Calculated properties

CuCr2Te4 (100) (Fd-3m, #227) by DFT (r2SCAN) -> Ead of H using r²SCAN 0.00 eV
HfZr2N (C2221), slab: large by DFT (r2SCAN) -> Ead of H using r²SCAN -1.37 eV
niobium gallium carbide MAX phase (10-10) (P6_3/mmc, #194) by DFT (r2SCAN) -> Ead of H using r²SCAN -0.47 eV
ErTiSb (001) (I4/mmm, #139) by DFT (r2SCAN) -> Ead of H using r²SCAN -0.37 eV
Ni21Sn2B6 (Fm-3m), (111) surface, slab: large by DFT (r2SCAN) -> Ead of H using r²SCAN -0.78 eV, ΔE_OH* (r2SCAN) -0.73 eV, E_ads(H) − E_ads(OH) (r²SCAN) -0.05 eV
Ca2NiOsO6 (010) (P2_1/c, #14) by DFT (r2SCAN) -> Ead of H using r²SCAN -1.088 eV, ΔE_CO* (r2SCAN) -0.66 eV, E_ads(H) − E_ads(CO) (r²SCAN) -0.43 eV
TaCo2B2 (I4/mmm), (112) surface by DFT (r2SCAN) -> Ead of H using r²SCAN -1.05 eV, ΔE_CH3* (r2SCAN) -0.47 eV, E_ads(H) − E_ads(CH3) (r²SCAN) -0.58 eV
Nb3Co4B7 (113) (Cmcm, #63) by DFT (r2SCAN) -> Ead of H using r²SCAN -0.60 eV, ΔE_OH* (r2SCAN) -1.304 eV, E_ads(H) − E_ads(OH) (r²SCAN) 0.70 eV